Calculated properties

- a-InGaZnO (In:Ga:Zn = 2:1:2), O atom (bonded to 2 In and 1 Ga; to 2 In, 1 Ga and 1 Zn without the defect; 3.07 Å from the defect) at interstitial H (charge -1; as H on metal; nearest metals Zn at 1.7 Å, Zn at 1.7 Å, In at 3.2 Å, In at 3.2 Å and Zn at 3.5 Å): r2SCAN (remark: such values missed their lab check; a learned potential made the glass; usually not the lowest form at this charge) nuclear quadrupole coupling constant C_Q of ¹⁷O 2.34 MHz, asymmetry parameter of the nuclear quadrupole interaction 0.32
- β-Ga2O3 (space group C2/m), Ca on Ga's site next to Li on Ga's site, charge 0, spin 1/2, on the Ga site with 4 O at a mean 1.84 Å and the Ga site with 6 O at a mean 2.00 Å, about C1 symmetry, nucleus: Ca with 6 O at 2.15 to 2.44 Å, part of the defect, 2.43 Å from the atom with the most spin: DD-PBE0 on HSE06 geometries quadrupole coupling constant e²qQ/h of ⁴³Ca -5.47 MHz, integrated spin magnetization in the atom's Voronoi volume 0.001 electrons
- polar orthorhombic HfO$_{2}$ (space group 29) with cation-site Y at 12.5% and compensating O vacancies on 3.12% of the O sublattice, (111) film at -2% biaxial strain, one quasi-random Hf28Y4O62 cell: PBEsol (remark: not checked against measurements) calculated bandgap energy (counting any defect levels) 3.89 eV
- one Ru adatom at the A step of Au(111), the step with a square microfacet: PBEsol (remark: the same calculation in r2SCAN+rVV10 missed its lab check on metal adatoms; the adatom is metastable, as it's lower once it enters or rearranges the surface) E$_{ads}$(step foot) relative to the gas-phase atom (negative = exothermic) -4.838 eV